According to DFT-r2SCAN, tetragonal Li$_2$ClF [#123] has a lattice constant a of 3.343 Å, a lattice constant c of 4.600 Å, a density of 2.206 g/cm³ and a mean distance to the nearest neighbour of 2.300 Å.